Formula & Symmetry & Case & Method & Result \\
\hline
Pt$_{3}$S$_{2}$Se$_{6}$V & Pm & two-dimensional structure, thickness 1 layer & HSE06+D3(BJ) & electron affinity 4.98 eV \\
MgCd2Hg2Se5 & I-4m2 & (100) surface, 4.3 Å film & PBEsol & calculated direct gap E$_{g}$,dir 1.430 eV \\